trigonal lanthanum lutetium oxide La3LuO6 (space group P3m1, trigonal) was studied in r²SCAN, where its softest optical mode frequency at q = 0 (negative if unstable) equals 58.22 cm-1, its mean clamped-ion dielectric constant equals 4.417, its polarization-averaged long-wavelength refractive index equals 2.102 and its Δn (ne − no) equals -0.033.

Within r²SCAN, cubic intermetallic Zr2MoPt (space group Fm-3m, cubic) is found to have a softest optical mode frequency at q = 0 (negative if unstable) of 145.4 cm-1.

tetragonal intermetallic Zr2Co (space group I4/mcm, tetragonal) was studied in MACE-MPA-0 (machine-learned potential), where its softest optical mode frequency at q = 0 (negative if unstable) equals 91.87 cm-1.

rhombohedral Ga2In3As4Sb (space group R3m, rhombohedral) (at 4.5 GPa) was studied in r²SCAN, where its softest optical mode frequency at q = 0 (negative if unstable) equals 24.14 cm-1.

tetragonal magnesium mercury zinc sulfide MgHgZn2S4 (space group P-4m2, tetragonal) was studied in r²SCAN, where its softest optical mode frequency at q = 0 (negative if unstable) equals 31.47 cm-1.

Within GGA-PBEsol, Rb4ClBr3 (space group Pm-3m) (-2.4% uniaxial strain along [110]) is found to have a softest optical mode frequency at q = 0 (negative if unstable) of 30.58 cm-1.

Within GGA-PBEsol, MgCdSTe (space group R3m) is found to have a softest optical mode frequency at q = 0 (negative if unstable) of 49.31 cm-1, a κl,avg (300 K) of 6.298 W m-1 K-1, a κL perpendicular to c at 300 K of 7.298 W m-1 K-1 and a Tr(κL)/3 at 300 K with zero isotopic mass variance of 6.456 W m-1 K-1.

AgAlO2 (space group P63/mmc) was studied in r²SCAN, where its softest optical mode frequency at q = 0 (negative if unstable) equals 47.58 cm-1, its mean clamped-ion dielectric constant equals 5.311, its polarization-averaged long-wavelength refractive index equals 2.304 and its Δn (ne − no) equals -0.099.

tetragonal intermetallic Ta4RhAu3 (space group I4/mmm, tetragonal) was studied in GGA-PBEsol, where its softest optical mode frequency at q = 0 (negative if unstable) equals 49.87 cm-1.

Within SevenNet-l3i5 (machine-learned potential), tetragonal cerium tin oxide CeSnO4 (space group P4/mmm, tetragonal) (-4.5% biaxial strain in the (001) plane, other dimensions held) is found to have a softest optical mode frequency at q = 0 (negative if unstable) of -168.8 cm-1.

Within r²SCAN, triclinic SnB2ZrS3O3 (space group P1, triclinic) (on the lattice of PbB2ZrS3O3) is found to have a softest optical mode frequency at q = 0 (negative if unstable) of 66.29 cm-1, a mean clamped-ion dielectric constant of 5.536 and a polarization-averaged long-wavelength refractive index of 2.353.

Within HSE, Sn3Si2C3 (space group Fmm2) is found to have a softest optical mode frequency at q = 0 (negative if unstable) of -127.9 cm-1.

rhombohedral Co4P4SeS3 (space group R3, rhombohedral) (+2.4% biaxial strain in the (10-10) plane, other dimensions held) was studied in r²SCAN, where its softest optical mode frequency at q = 0 (negative if unstable) equals 179.7 cm-1, its mean clamped-ion dielectric constant equals 18.12 and its polarization-averaged long-wavelength refractive index equals 4.257.

orthorhombic ordered Ge0.75Si0.25 (space group Pmma, orthorhombic) (-1.5% biaxial strain in the (010) plane) was studied in GGA-PBEsol, where its softest optical mode frequency at q = 0 (negative if unstable) equals 63.52 cm-1.

Within r²SCAN, monoclinic cesium copper fluoride CsCuF5 (space group C2/m, monoclinic) (on the lattice of CsAgF5) is found to have a softest optical mode frequency at q = 0 (negative if unstable) of 47.82 cm-1.

trigonal Sc3As2S (space group P-3m1, trigonal) was studied in r²SCAN, where its softest optical mode frequency at q = 0 (negative if unstable) equals 118.9 cm-1.